Computed values

Q: What does r2SCAN give for C on O's site in alpha-quartz SiO2 [P3221] (charge 0, C1 symmetry, atom: the defect's C, with 2 Si as neighbours)?
A: The single-atom (Einstein) wavenumber (stiffest axis, with all other atoms held) is 1000 cm-1, the single-atom (Einstein) wavenumber (middle axis, with all other atoms held) is 454 cm-1 and the single-atom (Einstein) wavenumber (softest axis, with all other atoms held) is 319 cm-1.

Task: estimate the r2SCAN result for the Al–O complex (Al_{Si}–O_{C}) in 4H-carborundum [#186] (4H polytype, charge -1, C1 symmetry, atom: the defect's O, with 2 Si and 1 Al as neighbours) (remark: the structure may be metastable in r2SCAN).
Answer: single-atom (Einstein) wavenumber (stiffest axis, with all other atoms held) 650 cm-1, single-atom (Einstein) wavenumber (middle axis, with all other atoms held) 534 cm-1 and single-atom (Einstein) wavenumber (softest axis, with all other atoms held) 353 cm-1

Task: estimate the r2SCAN result for the C–Zn complex (C_{Si}–Zn_{Si}) in diamond cubic elemental silicon (charge -2, C3v symmetry, atom: the defect's C, with 3 Si and 1 Zn as neighbours).
Answer: single-atom (Einstein) wavenumber (stiffest axis, with all other atoms held) 630 cm-1, single-atom (Einstein) wavenumber (middle axis, with all other atoms held) 624 cm-1 and single-atom (Einstein) wavenumber (softest axis, with all other atoms held) 464 cm-1

Q: What does r2SCAN give for C on N's site next to P on Si's site in β-Si3N4 [P63/m] (charge 0, C1 symmetry, atom: the defect's P, with 1 C and 3 N as neighbours)?
A: The single-atom (Einstein) wavenumber (stiffest axis, with all other atoms held) is 676 cm-1, the single-atom (Einstein) wavenumber (middle axis, with all other atoms held) is 589 cm-1 and the single-atom (Einstein) wavenumber (softest axis, with all other atoms held) is 550 cm-1.